crystal	symmetry	functional	result
SrIrSn3	I4mm	r2SCAN	unscreened plasma frequency 3.68 eV; √⟨v_F²⟩ 6.42 ×10⁵ m/s; ρ_0λ product 24.1 ×10⁻¹⁶ Ω m²; smallest principal plasma frequency 3.27 eV; largest intraband plasma frequency 4.38 eV; resistivity × MFP along the best axis 17.4 ×10⁻¹⁶ Ω m²
Rb2LaScSe4	P2/m	r2SCAN with spin–orbit coupling	valence-band spin-splitting energy 0.00 meV; spin-splitting parameter α of the valence band 0.00 eV Å; spin-orbit-induced spin splitting in the conduction band 0.00 meV; conduction-band spin-splitting constant α 0.00 eV Å
C7H16N2O9	P21212, orthorhombic	r2SCAN+rVV10	volume per atom 8 Å³ per atom
Li2BeGeS4	I-4	r2SCAN	mean Bader basin volume V_Bader of Li 3.6 Å^3; mean Bader basin volume V_Bader of Be 2.0 Å^3; mean Bader basin volume V_Bader of Ge 12.8 Å^3; mean Bader basin volume V_Bader of S 31.2 Å^3
NH4CuPO4·H2O	P21/c, monoclinic	r2SCAN+rVV10	hole effective mass along the b axis 12 m₀
C4H6CaN6O8P2	P21/c, monoclinic	r2SCAN+rVV10	bulk modulus K 21 GPa
Ta2V3Pt	P63/mmc, hexagonal	r2SCAN	volume-specific absorption cross-section σ_abs/V of a small sphere in H₂O (400–700 nm) 11 μm²/μm³; volume-specific absorption cross-section σ_abs/V of a small sphere in H₂O (700–1350 nm) 3.7 μm²/μm³
Pt12Cu3Al	P4/mmm, tetragonal	r2SCAN	mean Bader charge on platinum atoms -0.31 e; mean Bader charge on copper atoms 0.51 e; mean Bader charge on aluminum atoms 2.23 e
CsMoSbO6	Ima2	r2SCAN	closest Mo–O contact distance 1.74 Å; closest Sb–O contact distance 1.95 Å; closest Cs–O contact distance 3.02 Å
BaHg2ZnF8	P2/m, monoclinic	r2SCAN	electron DOS mass m_de 0.50 m₀; conduction band effective density of states N_c at 300 K 8.9e+18 cm⁻³; E_CB2 − E_CB1 2.17 eV; hole mass 3.6 m₀; density-of-states mass m_d* for holes 5.7 m₀; N_v at 300 K 3.4e+20 cm⁻³
La2Rh3ZnSn4	P-4m2, tetragonal	r2SCAN	La 5d partial density of states at the Fermi level per eV per La atom 0.76; La 4f partial density of states at the Fermi level per eV per La atom 0.093; Rh 4d partial density of states at the Fermi level per eV per Rh atom 0.59; Zn 3d partial density of states at the Fermi level per eV per Zn atom 0.013; Sn 5s partial density of states at the Fermi level per eV per Sn atom 0.035; Sn 5p partial density of states at the Fermi level per eV per Sn atom 0.44
Mg2In2Bi	P-1, triclinic	r2SCAN+rVV10	In 5s partial density of states at the Fermi level per eV per In atom 0.12; In 5p partial density of states at the Fermi level per eV per In atom 0.39; Bi 6s partial density of states at the Fermi level per eV per Bi atom 0.031; Bi 6p partial density of states at the Fermi level per eV per Bi atom 0.45